Computed values

scalar-relativistic MP2 predicts that a pair of neutral C and Na atoms in vacuum (lowest-energy electronic solution found, vs. two non-interacting atoms) (remark: not checked against measurements) has an interatomic potential at 0.7 Å of 66.17 eV, an interatomic potential at 0.8 Å of 41.69 eV, an interatomic potential at 0.9 Å of 27.42 eV, an interatomic potential at 1 Å of 18.89 eV, an interatomic potential at 1.1 Å of 13.37 eV and an interatomic potential at 1.2 Å of 9.521 eV.
LDA gives polar orthorhombic (Pca21) ZrO2 with Mg on 3.12% of the cation sites and compensating vacancies on 1.56% of the O sites (clamped to the polar phase's (111) plane at +1% biaxial strain, in its own lowest orientation, one quasi-random Zr31MgO63 cell) (remark: not checked against measurements) a relative energy with respect to the ferroelectric Pca2_1 film of 0.0 meV per formula unit.